When a C atom (in C12H33HfN4; bonded to 2 H, N and C; one of 4 alike) of reacted Hf(NEtMe)4 (turned into C12H33HfN4 (with H from the slab, on Hf and O)) on hydroxylated monoclinic HfO2(-111) slab carrying 2.3 terminal OH groups, 2.3 bridging OH groups and 2.3 H2O molecules per square nanometer of surface (adsorption density 0.76 nm⁻²) is calculated with PBEsol ΔSCF on r2SCAN+rVV10 geometries (remark: not checked against measurements; other products may be lower), the C 1s BE shift from C with 2 H, N and C as bonded neighbors in TEMAH vapor is -0.36 eV.
We ran DD-r2SCAN on the vacancy-Mg pair (V_O–Mg_Si) in alpha-quartz SiO2 (spin-polarized, total moment 0 μB at charge state 0 and 1 μB at charge state -1, not the lowest-energy structure but a metastable one at charge state 0) (remark: it has rearranged away from the named sites) and found that its mass-weighted atomic displacement between the relaxed 0 and -1 charge states is 5.77 amu^½ Å and its largest single-atom relaxation between charge states 0 and -1 is 0.81 Å.